Computed values

Task: estimate the WC result for the (010) surface plane of Pb$_2$O$_3$ (dilead trioxide) (P2$_1$/c) (d$_{slab}$ = 11.5 Å).
Answer: E$_{vac}$ − E$_{CBM}$ 4.23 eV

Task: estimate the GGA-PBE result for the (100) surface of AgLiS (Cmcm) (6.8 Å film).
Answer: E$_{vac}$ − E$_{CBM}$ 2.73 eV